C40H32N2O4 [P-1] was studied in HSE06, where its calculated smallest valence-to-conduction band separation at the same k-point equals 4.88 eV and its calculated band gap in the presence of spin-orbit coupling equals 4.80 eV.